Calculated properties

Task: estimate the HSE06 result for an adatom of Hf on free-standing monolayer 2H-MoTe2 (remark: the same atoms are lower as another defect; such sites, shapes and spins missed their lab check).
Answer: Hf height above the top atomic layer in charge state +1 1.88 Å, Bader charge of Hf for the defect in charge state +1 0.94 e, d_min(Hf–Te) in charge state 0 2.79 Å, Hf height above the top atomic layer in charge state 0 1.81 Å, Bader charge of Hf for the defect in charge state 0 0.89 e and d_min(Hf–Te) in charge state -1 2.79 Å

Q: What does HSE06 give for substrate-free 1L 2H-WSe₂ with one Hf adatom (remark: the same atoms are lower as another defect; such sites, shapes and spins missed their lab check)?
A: The Hf height above the top atomic layer in charge state +1 is 1.80 Å, the Bader charge of Hf for the defect in charge state +1 is 1.02 e, the spin magnetic moment per supercell, charge state 0 is 2 μB, the d_min(Hf–Se) in charge state 0 is 2.68 Å, the Hf height above the top atomic layer in charge state 0 is 1.89 Å and the Bader charge of Hf for the defect in charge state 0 is 0.75 e.